| formula | symmetry | system | functional | electronic density of states near the Fermi level (within about 0.2 eV) [states/eV per atom] |
|---|---|---|---|---|
| (1 0 0) GeSi<sub>3</sub>Ti<sub>2</sub> surface | C2 | slab thickness = 4.2 Å | DFT-PBEsol | 0.638 |